* hydroxylated wurtzite ZnO(0001) (5.6 bridging OH/nm²), surface Zn atom (bonded to 3 O, and to O of the adsorbate; 1.5 Å below the adsorbate-free surface's top heavy atom) beside the adsorbed product of the step O-Sn(iPr)(NMe2)2* + H2O → O-Sn(iPr)(NMe2)(OH)* + HNMe2 (earlier: Sn(iPr)(NMe2)3 binds at O-H and loses NMe2 as HNMe2), coverage 0.92 per nm²: PBEsol ΔSCF on r2SCAN+rVV10 geometries (remark: its lab check passed, but had no case like this; the slab has an unscreened polarization field; the slab's own field lowers the top's lines by roughly 0.2 eV against the substrate's; the product may have lower forms) zinc 2p3/2 core-electron binding energy shift (ΔCEBE) from the same level in the substrate -0.10 eV